formula  symmetry  case  theory  result
MgSnN2  P-6m2  neutral Sn vacancy, 32-atom cell  DFT (PBE)  density of states within about 0.4 eV of the Fermi level 0.564 states/eV per atom
α-Co  P6<sub>3</sub>/mmc  substitutional iron (Fe<sub>Co</sub>), substitution level 1/36  r2SCAN meta-GGA  density of states within about 0.4 eV of the Fermi level 0.804 states/eV per atom; spin polarisation near the Fermi level -67.07 %; net spin moment of the cell 61.67 μB; largest spin moment on one atom 2.815 μB